| Compound | System | Theory | Remark | Result |
|---|---|---|---|---|
| gaseous ReOF5 | name: pentafluorooxorhenium | ωB97M-V//ωB97X-D3(BJ) | - | ΔE_relax (cation, neutral geometry → cation geometry) -1.61 eV; change in anion energy upon geometry optimization from the neutral structure -0.38 eV |
| gaseous CrI2 | name: chromium diiodide | ωB97M-V//ωB97X-D3(BJ) | spin-contaminated | cation relaxation energy (E_rearranged − E_neutral geometry) -0.29 eV |
| gaseous SiHI2 | name: diiodosilyl radical | ωB97M-V//ωB97X-D3(BJ) | - | ΔE_relax (cation, neutral geometry → cation geometry) -0.88 eV; change in anion energy upon geometry optimization from the neutral structure -0.90 eV |
| gaseous GaMe2(OCH2CF3) | name: dimethyl(2,2,2-trifluoroethoxo)gallium | ωB97M-V//ωB97X-D3(BJ) | - | ΔE_relax (cation, neutral geometry → cation geometry) -0.98 eV |
| gaseous Mo(NtBu)Me2 | name: (tert-butylimido)dimethylmolybdenum | ωB97M-V//ωB97X-D3(BJ) | - | ΔE_relax (cation, neutral geometry → cation geometry) -1.35 eV |
| gaseous ZrCpMe2 | name: (cyclopentadienyl)dimethylzirconium | ωB97M-V//ωB97X-D3(BJ) | - | ΔE_relax (cation, neutral geometry → cation geometry) -0.30 eV |
| gaseous CH | name: methylidyne | ωB97M-V//ωB97X-D3(BJ) | - | ΔE_relax (cation, neutral geometry → cation geometry) 0.00 eV; change in anion energy upon geometry optimization from the neutral structure 0.00 eV |
| gaseous HfF2(NH3) | name: amminedifluorohafnium | ωB97M-V//ωB97X-D3(BJ) | the spin-orbit correction may lower a closed shell slightly too much | ΔE_relax (cation, neutral geometry → cation geometry) -0.39 eV; E⁻(R_anion) − E⁻(R_neutral) for an anion made of weakly interacting fragments 0.00 eV |
| gaseous P(OH)2 | name: dihydroxophosphorus | ωB97M-V//ωB97X-D3(BJ) | - | ΔE_relax (cation, neutral geometry → cation geometry) -0.52 eV |
| gaseous Zn(SiCl3)Cl | name: chloro(trichlorosilyl)zinc | ωB97M-V//ωB97X-D3(BJ) | - | ΔE_relax (cation, neutral geometry → cation geometry) -0.61 eV; change in anion energy upon geometry optimization from the neutral structure -1.12 eV |
| gaseous PhCOOH | name: benzoic acid | ωB97M-V//ωB97X-D3(BJ) | - | ΔE_relax (cation, neutral geometry → cation geometry) -0.18 eV |
| gaseous RhCl(OH) | name: chloro(hydroxo)rhodium | ωB97M-V//ωB97X-D3(BJ) | - | ΔE_relax (cation, neutral geometry → cation geometry) -0.30 eV; change in anion energy upon geometry optimization from the neutral structure -0.15 eV |
| gaseous Si(OMe) | name: methoxosilicon | ωB97M-V//ωB97X-D3(BJ) | - | ΔE_relax (cation, neutral geometry → cation geometry) -0.52 eV; change in anion energy upon geometry optimization from the neutral structure -0.12 eV |
| gaseous Sc(SH)3 | name: tris(sulfanyl)scandium | ωB97M-V//ωB97X-D3(BJ) | - | ΔE_relax (cation, neutral geometry → cation geometry) -1.01 eV; change in anion energy upon geometry optimization from the neutral structure -0.31 eV |
| gaseous YI2(OH) | name: hydroxodiiodoyttrium | ωB97M-V//ωB97X-D3(BJ) | - | cation relaxation energy (E_rearranged − E_neutral geometry) -0.90 eV; change in anion energy upon geometry optimization from the neutral structure -0.14 eV |
| gaseous Ni(CO)3(OH2) | name: aquatricarbonylnickel | ωB97M-V//ωB97X-D3(BJ) | - | ΔE_relax (cation, neutral geometry → cation geometry) -0.80 eV; E⁻(R_anion) − E⁻(R_neutral) for an anion made of weakly interacting fragments -0.95 eV |